* gaseous LaCl3(CO)⁺, doublet, cation of: carbonyltrichlorolanthanum: ωB97X-D3(BJ) maximum Cl-La-Cl angle 113 degrees